Simulation summary

We ran ωB97M-V/SMD//B3LYP-D4 on the fifth transition state in the aqueous oxidation of the Cd-Te bond of Cd(OH)(H2O)2-TeH (a cluster model of CdTe) by H2O2 (3 further explicit waters, etchant at 1 mol/L, multistep oxidation; at this point: H transfer) and found that its Cd-Te Wiberg bond order (bond to the leaving group) is 0.28, its central Cd atomic charge (IAO) is 1.48 e and its intrinsic atomic orbital (IAO) charge of the departing tellurium is 0.61 e.